compound & symmetry & system & method & result \\
\hline
SrCrF4 (strontium chromium fluoride) & I4/mcm & (100) facet, 2 F termination above SrCr & r²SCAN+U & isotropic surface stress f (tensile positive) 0.2 N/m \\
CoMnTe & Cmcm & - & r²SCAN+rVV10 & E_exf per unit area 23.9 meV/Å²; exfoliation energy per atom 53 meV/atom; monolayer density of states at the Fermi level 0.47 per eV per atom; ΔV_vac across the monolayer 0.01 eV; net magnetisation M of the isolated layer 0.04 μB per formula unit \\